Simulation summary

| formula | space group | system | functional | remark | result |
|---|---|---|---|---|---|
| SnGe | Pmma | +1.6% uniaxial deformation along [100], cell otherwise fixed | GGA-PBE | doubtful | density of states within about 0.2 eV of the Fermi energy 0.099 states/eV per atom |
| Mn2SeTe | P-6m2 | +1% biaxial strain in the (11-20) plane | revPBE | doubtful | density of states within about 0.2 eV of the Fermi energy 0.062 states/eV per atom |
| YGaGe | P-62m | in the YGaPb lattice | AM05 | doubtful | density of states within about 0.2 eV of the Fermi energy 0.549 states/eV per atom |
| ReCl6 | R-3 | - | GGA-PBEsol | - | density of states within about 0.2 eV of the Fermi energy 0.588 states/eV per atom; spin polarisation of the electronic states near the Fermi level 77.47 %; largest atomic spin magnetic moment 0.816 μ_B |
| RuCoNiSi6 | I4mm | - | TPSS | - | density of states within about 0.2 eV of the Fermi energy 0.363 states/eV per atom |
| TaTi2Ni2Si3 | Pm | - | vdW-DF | - | density of states within about 0.2 eV of the Fermi energy 0.879 states/eV per atom |
| HfSe2 | P63/mmc | at 2 gigapascals | DFT-LDA | - | density of states within about 0.2 eV of the Fermi energy 0.236 states/eV per atom; enthalpy relative to the 1T phase 175.8 meV atom⁻¹ |
| ZrNb3 | Cmmm | +2.4% biaxial strain in the (001) plane | PBEsol+SOC | - | density of states within about 0.2 eV of the Fermi energy 1.559 states/eV per atom; Fermi velocity averaged over the Fermi surface 3.521 10⁵ m/s |
| TaSnPtS6 | P3m1 | - | LDA (VWN) | - | density of states within about 0.2 eV of the Fermi energy 0.239 states/eV per atom |
| Cr3Se4 | C2/m | on the lattice of Cr3Te4 | GGA-PBE | - | density of states within about 0.2 eV of the Fermi energy 0.352 states/eV per atom; spin polarisation of the electronic states near the Fermi level 100 %; largest atomic spin magnetic moment 3.586 μ_B |
| CoAl | P3m1 | - | r2SCAN meta-GGA | - | density of states within about 0.2 eV of the Fermi energy 0.727 states/eV per atom; Fermi velocity averaged over the Fermi surface 2.734 10⁵ m/s; spin polarisation of the electronic states near the Fermi level -57.38 %; largest atomic spin magnetic moment 1.711 μ_B |
| CrCdSTe | P3m1 | uniaxial strain ∥ [1-100]: +1% | GGA-PBEsol | - | density of states within about 0.2 eV of the Fermi energy 0.555 states/eV per atom; Fermi velocity averaged over the Fermi surface 3.469 10⁵ m/s; spin polarisation of the electronic states near the Fermi level 2.68 %; largest atomic spin magnetic moment 3.196 μ_B; strain energy per atom 0.265 meV atom⁻¹; uniaxial stress (tension positive) 0.489 GPa |